Calculated properties

Crystal  System  Theory  Remark  In 3d binding energy relative to the average for indium in the defect-free film [eV]
amorphous oxide with a metal composition of In:Ga:Zn = 1:1:2  In atom (neighbours O at 2.05, 2.07, 2.17, 2.20 and 2.22 Å; nearest metal Zn at 2.92 Å; 2.39 Å from the defect) at an O vacancy (charge +2; the missing O was bonded to 1 In and 3 Zn; nearest metals Zn at 2.0 Å, Zn at 2.0 Å, Zn at 2.3 Å, In at 2.4 Å and In at 3.3 Å)  LAK ΔSCF on r2SCAN geometries  not checked against measurements; a learned potential made the glass; includes a lasting rearrangement of the glass; without the cell's charged background, about 0.2 eV higher per unit of positive charge  0.43